First-principles data

Formula & System & Theory & Remark & Bulk modulus (Voigt–Reuss–Hill average) [GPa] & G_VRH [GPa] \\
\hline
monoclinic (P21/c) ZrO2 with Al on 6.25% and Gd on 6.25% of cation sites and compensating vacancies on 3.12% of O sites & zero pressure, one Zr28Al2Gd2O62 SQS & r²SCAN+rVV10 & not checked against measurements & 147 & 81 \\
polar orthorhombic ZrO2 (space group Pca2_1) with 6.25% of the cations replaced by La and 3.12% of the anions replaced by F & zero pressure, one Zr30La2O62F2 SQS & DFT (r2SCAN) & not checked against measurements & 192 & 95 \\